Computed values

the reaction RuCl2(CO)3* + Zn* → RuCl(CO)3* + ZnCl* on Ru(0001) precovered with 15.7 Zn per nm², 1.59 nm² cell / rev-vdW-DF2 (remark: this method missed its lab check on clean surfaces' barriers; the clean surface's cell may differ in width; the clean surface's value is doubtful; it binds differently on the clean surface) / energy of the transition state less that on the clean surface, both relative to the gas 3.30 eV